rev-vdW-DF2 predicts that SiH$_2$I$_2$* → SiHI$_2$* + H*, Ni/Si-terminated NiSi(111), 0.6 iPr-dad nm⁻² precoverage (1.54 nm² cell, iPr-dad: 1,4-diisopropyl-1,4-diazabutadiene) (remark: this method missed its lab check on clean surfaces' barriers; an adsorbed state may be short-lived; a lower path, on which other bonds change too, may exist; further bonds break past the saddle) has an activation barrier from the adsorbed reactant of 1.18 eV.
rev-vdW-DF2 gives the reaction Ru(dmbd)(CO)3* → Ru(dmbd)(CO)2* + CO* on Al-terminated RuAl(100) precovered with 16.1 H per nm² (1.61 nm² cell, dmbd: 2,3-dimethylbutadiene) (remark: this method missed its lab check on clean surfaces' barriers; the barrier may be too high, as the path starts above the reactants' lowest state; the saddle has no imaginary mode on a rigid slab) an activation barrier from the adsorbed reactant of 0.85 eV, an energy of the transition state relative to the gas-phase reactant of -1.53 eV and an energy of the transition state less that on the clean surface, both relative to the gas of -0.96 eV.
r²SCAN+rVV10//rev-vdW-DF2 predicts that the elementary step RhCl(PF₃)₂* → RhCl(PF₃)* + PF₃* on Rh(111) at an Al precoverage of 11.4 nm⁻² (1.57 nm² cell) (remark: the same calculation in rev-vdW-DF2 missed its lab check on clean surfaces' barriers; the surface itself rearranges; the layer rearranges into a lower form than its reference; an adsorbed state may be short-lived; it may split as it lands; counts from the reactant's rearranged layer; the top may be too high, as its layer is in a higher form than the reactant's; the search may have missed a lower arrangement of the layer; the slab's lower magnetic state isn't used) has an activation barrier from the adsorbed reactant of 1.17 eV.
optB88-vdW//rev-vdW-DF2 gives the reaction Ni(dmap)2* → Ni(dmap)* + dmap* on Al-terminated Ni2Al3(10-11) (dmap: 1-dimethylamino-2-propoxide) (remark: the same calculation in rev-vdW-DF2 missed its lab check) an activation barrier from the adsorbed reactant of 0.30 eV and an energy of the transition state relative to the gas-phase reactant of -5.30 eV.
rev-vdW-DF2 predicts that the splitting of CH$_3$NH$_2$* into CH$_3$* and NH$_2$* on the Mo$_5$Si$_3$(110) surface with silicon as the outermost layer (remark: this method missed its lab check; only an estimate, as no saddle converged) has an activation barrier from the adsorbed reactant of 1.47 eV and an energy of the transition state relative to the gas-phase reactant of 0.38 eV.
RPBE//rev-vdW-DF2 gives the surface reaction CCCH$_2$O_ads → CCCHO_ads + H_ads on single-crystal Ir(100) an activation barrier from the adsorbed reactant of 0.85 eV.
rev-vdW-DF2 gives the decomposition of surface-bound SiH$_3$Cl to surface-bound SiH$_2$Cl and H on Si-terminated PtSi(011) (b < a < c) bearing an Pt precoverage of 17.7 per nm² (1.58 nm² cell) (remark: this method missed its lab check on clean surfaces' barriers; an adsorbed state may be short-lived; it may split as it lands; the path may rise further; only an estimate, as no saddle converged; further bonds break past the saddle; the top lies below the separated reactants or products) an activation barrier from the adsorbed reactant of -0.07 eV.
optB88-vdW//rev-vdW-DF2 predicts that the reaction TaH3(NH3)Cp2* → TaH3Cp2* + NH3* on N-terminated ε-TaN(10-11) (remark: the same calculation in rev-vdW-DF2 missed its lab check; an adsorbate's ring lies on the surface, and has nearly left its metal) has an activation barrier from the adsorbed reactant of 0.62 eV.
RPBE//rev-vdW-DF2 predicts that the reaction N2H4* → 2 NH2* on Ru(0001) precovered with 1.3 dmbd per nm² (1.59 nm² cell, dmbd: 2,3-dimethylbutadiene) has an activation barrier from the adsorbed reactant of 0.41 eV and a reverse activation barrier from the separately adsorbed products of 2.01 eV.
r²SCAN+rVV10//rev-vdW-DF2 gives the reaction CH3N(CH2)CHCH* → CH3N(CH)CHCH* + H* on Co/Si-terminated CoSi2(110) (remark: the same calculation in rev-vdW-DF2 missed its lab check) an activation barrier from the adsorbed reactant of 0.54 eV.
RPBE//rev-vdW-DF2 gives AlClI* → AlI* + Cl* on η2-CuAl(001) (Al/Cu-terminated, axis convention b < c < a) an activation barrier from the adsorbed reactant of 0.43 eV.
optB88-vdW//rev-vdW-DF2 gives the reaction AlH(N(CH3)2)* → Al(N(CH3)2)* + H* on Al/Cu-terminated θ-CuAl2(101) (remark: the same calculation in rev-vdW-DF2 missed its lab check) an activation barrier from the adsorbed reactant of 0.75 eV.